| compound | symmetry | theory | differential Raman cross section per unit volume of the strongest line [×10⁻⁹ per cm per sr] | sum of the scattering efficiencies of all Raman lines [×10⁻⁹ per cm per sr] |
|---|---|---|---|---|
| WMo3 | #166 | r2SCAN meta-GGA | 0 | 0 |
| L12 ScPt3 | - | r2SCAN meta-GGA | 0 | 0 |
| antiperovskite Nd3InN | Pm-3m | r2SCAN meta-GGA | 0 | 0 |
| MnGa2 | #123 | r2SCAN meta-GGA | 0 | 0 |
| Fe2AlGe | #123 | r2SCAN meta-GGA | 0 | 0 |
| CoPt7 | Fm-3m | r2SCAN meta-GGA | 0 | 0 |
| MoZn6 | Fm-3m | r2SCAN meta-GGA | 0 | 0 |
| TaW7 | #229 | r2SCAN meta-GGA | 0 | 0 |
| Fe5Co3 | #229 | r2SCAN meta-GGA | 0 | 0 |
| L12 Pt3Zn | #221 | r2SCAN meta-GGA | 0 | 0 |
| B2 PdCu | #221 | r2SCAN meta-GGA | 0 | 0 |
| antiperovskite Gd3AlC | - | r2SCAN meta-GGA | 0 | 0 |
| TaO | #221 | r2SCAN meta-GGA | 0 | 0 |
| rocksalt TaC | #225 | r2SCAN meta-GGA | 0 | 0 |
| B1 TiC | - | r2SCAN meta-GGA | 0 | 0 |
| CoNi7 | #225 | r2SCAN meta-GGA | 0 | 0 |
| B2 AuZn | - | r2SCAN meta-GGA | 0 | 0 |
| antiperovskite Ca3GeN | - | r2SCAN meta-GGA | 0 | 0 |
| Ti3AlN | #221 | r2SCAN meta-GGA | 0 | 0 |
| B2 LaZn | - | r2SCAN meta-GGA | 0 | 0 |
| Fe7Pt | #229 | r2SCAN meta-GGA | 0 | 0 |
| B2 YbIn | - | r2SCAN meta-GGA | 0 | 0 |
| MgIn | P4/mmm | r2SCAN meta-GGA | 0 | 0 |